Computed values

Within r2SCAN, an O atom (bonded to 2 In, 1 Ga and 1 Zn; 3.45 Å from the defect) at an O vacancy (charge 0; the missing O was bonded to 1 In and 3 Zn; nearest metals In at 1.6 Å, Zn at 1.8 Å, Zn at 2.2 Å, Zn at 2.6 Å and In at 3.2 Å) in amorphous InGaZnO4 (remark: not checked against measurements; a learned potential made the glass; with the core hole its sign may differ) is found to have an initial-state O 1s core-level binding energy shift relative to the O average in the defect-free film of -0.28 eV and an initial-state O 1s core-level shift (CLS) from the same atom's binding energy in the pristine structure of -0.19 eV.